Computed values

Sc4OSe3 (Cmmm, no. 65), fixed Sc4CSe3 cell | HSE06 (remark: doubtful: the average over energy may be far from the value at the Fermi level itself, and can even change the other way) | density of states within about 0.2 eV of the Fermi level: 0.254 states/eV per atom
MgNbAl4 (F-43m, no. 216) | TM | density of states within about 0.2 eV of the Fermi level: 0.747 states/eV per atom
Y3C (R-3c, no. 167), fixed Y3O cell | LDA (VWN) | density of states within about 0.2 eV of the Fermi level: 1.346 states/eV per atom
Zr2Te (P63/mmc, no. 194) | LDA | density of states within about 0.2 eV of the Fermi level: 0.429 states/eV per atom
ZrTiW2Si2 (P4mm, no. 99) | PBEsol | density of states within about 0.2 eV of the Fermi level: 0.631 states/eV per atom
CdNbAu2 (P4/mmm, no. 123) | optB86b-vdW | density of states within about 0.2 eV of the Fermi level: 0.625 states/eV per atom | mean Fermi velocity: 5.926 10⁵ m/s
W3TaRh2 (Fmm2, no. 42) | PBEsol | density of states within about 0.2 eV of the Fermi level: 0.950 states/eV per atom | Drude plasma energy (mean over directions): 3.752 eV | resistivity times mean free path, ρλ (mean over directions): 11.29 10⁻¹⁶ Ω m²
face-centered cubic Pt, under uniaxial strain of +3% in the [111] direction | r²SCAN+rVV10 | density of states within about 0.2 eV of the Fermi level: 1.688 states/eV per atom | mean Fermi velocity: 4.385 10⁵ m/s | Drude plasma energy (mean over directions): 8.956 eV | Drude plasma energy (in the basal plane): 9.239 eV | Drude plasma energy (along c): 8.361 eV | resistivity times mean free path, ρλ (mean over directions): 3.691 10⁻¹⁶ Ω m² [measured: unstrained Pt (Fm-3m): plasma energy 6.6 eV (300 K, infrared Drude fit); unstrained Pt (fcc, Fm-3m): plasma energy 5.15 eV (optical)]
C54 TiSi2, -2.4% (001) biaxial strain | PBEsol | density of states within about 0.2 eV of the Fermi level: 0.364 states/eV per atom | energy relative to the unstrained cell: 18.86 meV/atom | mean in-plane stress, positive in tension: -9.796 GPa
AgCu2Sn (I-4m2, no. 119) | OFR2 | density of states within about 0.2 eV of the Fermi level: 0.276 states/eV per atom | mean Fermi velocity: 9.489 10⁵ m/s
Ru5TiSi4 (P4/mmm, no. 123) | HISS | density of states within about 0.2 eV of the Fermi level: 0.093 states/eV per atom
W7Ru (C2/m) | PBEsol | density of states within about 0.2 eV of the Fermi level: 0.733 states/eV per atom | shear modulus (Hill average): 145.2 GPa | Young's modulus (Hill average): 378.5 GPa | Poisson's ratio (Hill average): 0.304 | longitudinal speed of sound in a polycrystal: 5.255 km/s | transverse speed of sound in a polycrystal: 2.790 km/s
Ba4GeP (P4/mmm, no. 123), +1.8% shear, axes [110] and [001] | PBEsol | density of states within about 0.2 eV of the Fermi level: 0.741 states/eV per atom | energy relative to the unstrained cell: 0.210 meV/atom | shear stress: 0.101 GPa
NbW2CN2 (Amm2, no. 38) | LAK | density of states within about 0.2 eV of the Fermi level: 0.344 states/eV per atom
anti-CdI2-type Ta2C, +2.4% shear, axes [11-20] and [1-100] | r2SCAN | density of states within about 0.2 eV of the Fermi level: 0.232 states/eV per atom | energy relative to the unstrained cell: 4.119 meV/atom | shear stress: 3.925 GPa
BaAlAgGe2 (I-4m2, no. 119) | HISS+SOC | density of states within about 0.2 eV of the Fermi level: 0.155 states/eV per atom
Rh4PtAl5 (P4/mmm) | rSCAN | density of states within about 0.2 eV of the Fermi level: 0.273 states/eV per atom
Mg2CuAl (Amm2, no. 38) | BLYP | density of states within about 0.2 eV of the Fermi level: 0.326 states/eV per atom | mean Fermi velocity: 8.909 10⁵ m/s
MgLu3O (Pm-3m, no. 221), (111)-plane biaxial strain: +3%, cell clamped out of plane | r²SCAN+D4 | density of states within about 0.2 eV of the Fermi level: 0.541 states/eV per atom
V2AlC (R3m) | WC | density of states within about 0.2 eV of the Fermi level: 0.541 states/eV per atom | mean Fermi velocity: 3.176 10⁵ m/s
NbV2C2 (R-3m, no. 166) | optB88-vdW | density of states within about 0.2 eV of the Fermi level: 0.528 states/eV per atom
CaScCu2Ge2 (P-3m1) | HSE06 | density of states within about 0.2 eV of the Fermi level: 0.333 states/eV per atom | shear modulus (Hill average): 48.40 GPa | Young's modulus (Hill average): 119.1 GPa | elastic constant C11: 182.5 GPa | elastic constant C12: 42.36 GPa | elastic constant C13: 39.93 GPa
Nb8Au (I4/mmm, no. 139) | r²SCAN+SOC | density of states within about 0.2 eV of the Fermi level: 0.836 states/eV per atom
LaZn2Al2 (I4/mmm, no. 139) | HSE06 | density of states within about 0.2 eV of the Fermi level: 0.247 states/eV per atom